Computed values

When Nb2CuSi2 [Immm] is calculated with HISS, the calculated energy band gap is 0.00 eV.